First-principles data

Ga dangling bond with three N back-bonds and added NH₂ near the Si₃N₄ interface on the polar faces of GaN, 0.6 Å into the GaN from interface 1, the Ga face, (0001), of GaN against Si3N4; HSE06 (remark: one site in one model; the defect moves or rebonds away from this site; the site was built around H, so may be tight; a lower structure may be missing; the passivant also bonds to other atoms; its depth differs with its charge; not checked against measurements); Eb (positive = bound) vs. free NH₂ radical, EF = E_CBM of GaN: 3.55 eV